DFT results

La2Y2Lu2O9 (P-3m1), Hf substituting for Y, 1 in 6 by PET-OMat-S (machine-learned potential) → energy of substitution 0.23 eV
ZrNbGe2Sb2 (P4mm) by LAK → electronic DOS in a window of about ±0.4 eV centered on the Fermi energy 0.283 states/eV per atom
HfTeSe4 (C2/m), 2D slab, 1 layer by optB88-vdW → computed direct band gap 1.059 eV
Ge2Bi3SbSe8 (Pm) by rev-vdW-DF2 → alloy formation enthalpy from the R3m parent compounds GeBi2Se4 and GeSb2Se4 1.256 meV atom⁻¹
HfSn2SiO8 (Immm) by DFT (r2SCAN) → bulk modulus K 223 GPa
InMnVF6 (P312), neutral vacancy on the F sublattice, 27-atom cell by hybrid DFT (HSE06) → computed energy gap between occupied and unoccupied states 0.125 eV, total spin magnetic moment of the cell 22 μ_B, largest local magnetic moment (spin contribution) 4.441 μ_B
NiCu4Al2 (R3m), (11-20) surface, 4.0 Å film by hybrid DFT (HSE06) → electronic DOS in a window of about ±0.2 eV centered on the Fermi energy 0.365 states/eV per atom
Nb12Al13Co (P2/m), far pair by DFT (r2SCAN) → electronic DOS in a window of about ±0.4 eV centered on the Fermi energy 0.541 states/eV per atom
MgY2SiO6 (R-3), neutral vacancy on the Si sublattice, 40-atom cell, from the pure elements by DFT-PBEsol → E_f 14.48 eV
SnGeTe2, Sb substituting for Te (5-fold site) in a sheet, 1 in 18 by DFT (r2SCAN) → computed largest spacing between adjacent energy levels near the Fermi level 0.827 eV, computed energy gap between occupied and unoccupied states 0.000 eV
NbAl8 (R3m), far pair by CHGNet 0.3.0 (machine-learned potential) (remark: doubtful: the cell, or its vacuum, may be too small for this result) → E_int of the pair (< 0 for attraction) 0.393 eV
hexagonal tungsten disilicide (P6222) by DFT (r2SCAN) → a 4.581 Å, cell length c 6.612 Å, mass density 9.949 g/cm³, ⟨d_NN⟩ 2.564 Å, average distance d_avg from Si to the 10 nearest atoms 2.614 Å; vs experimental value: a = 4.614, c = 6.414 Å (CrSi2 type, hexagonal, 300 K), density = 10.12 g/cm³ (CrSi2 type (C40), X-ray density)
Mg2IrAl3 (P63/mmc) by MACE-MPA-0 (machine-learned potential) → elastic stiffness c44 63.16 GPa, Poisson's ratio from the Hill-averaged bulk and shear moduli 0.253, aggregate compressional wave velocity V_P 5.661 km s⁻¹, v_t (polycrystal) 3.254 km s⁻¹, Debye temperature derived from elastic moduli 420.1 K
Sr4BiTe3 (Pm-3m), neutral Te-on-Sr antisite defect (next to 2 Bi and 4 Te), 32-atom cell by DFT-PBEsol → electronic DOS in a window of about ±0.4 eV centered on the Fermi energy 0.423 states/eV per atom
La2Pt6Zn (P-3m1) by MGGAC → electronic DOS in a window of about ±0.4 eV centered on the Fermi energy 0.321 states/eV per atom
ZrWSi (Pnma), (100)-oriented surface, 10.4 Å film by PET-MAD-S 1.6 (machine-learned potential) → surface energy σ 3.29 J/m²
hexagonal titanium diboride by BEEF-vdW → electronic DOS in a window of about ±0.4 eV centered on the Fermi energy 0.146 states/eV per atom
Cd2In2O5 (R3m), neutral In vacancy (5-fold site), 36-atom cell by r2SCAN+D4 → total spin magnetic moment of the cell 3 μ_B, largest local magnetic moment (spin contribution) 0.447 μ_B
Cu4AlInS6 (Cm) by hybrid DFT (HSE06) → computed energy band gap 0.00 eV
Mg3GeSi4N8 (C2), neutral vacancy on the Si sublattice (site 2 of 3), 32-atom cell by DFT (r2SCAN) → average outward relaxation of the first-neighbor shell around the defect 0.315 Å, maximum displacement of a host atom from its unrelaxed position 0.514 Å
TiAlBrCl5 (P1) by PBEsol+DMFT → highest long-lived on-site d-electron moment in the paramagnetic (PM) phase 0.996 μ_B, max. instantaneous d moment 1.397 μ_B
ordered BaSn0.75Ge2.25 (Cm) by DFT (r2SCAN) → average distance d_avg from Ge to the 5 nearest atoms 2.847 Å, average distance d_avg from Sn to the 5 nearest atoms 2.920 Å
Zr2SSe3 (Pmn21), sheet, 1 layer by PET-MAD-S 1.6+D3(BJ) (machine-learned potential) → cleavage energy 0.33 J/m²
Ba2PbF6 (Immm), (100)-oriented surface, 6.4 Å film by hybrid DFT (HSE06) → computed direct band gap 6.103 eV